{"formula": "BeZnSi2N4", "sg": "Pc", "xc": "DFT (r2SCAN)", "electron DOS mass [mₑ]": 0.39, "hole DOS mass [mₑ]": 4.53, "closest approach in energy of the next band to the lowest conduction band in the vicinity of the CBM [eV]": 1.06, "smallest principal value of the conduction-band effective mass tensor [mₑ]": 0.37, "electron effective mass in the heaviest direction [mₑ]": 0.42, "energy of the lowest opposite-spin conduction state above the conduction band minimum [eV]": 0.00}